DFT results

Compound; Symmetry; System; Functional; Cell parameter a [angstrom]; b [angstrom]; Lattice constant c [angstrom]; Relative change in volume per atom [%]
Ag2 As1 S3; Cm, no. 8; selenium at the sulfur position (Se_S) (next to 2 Ag and 2 As), substitution level 1/15; r2SCAN meta-GGA; 7.018; 11.54; 4.395; 1.483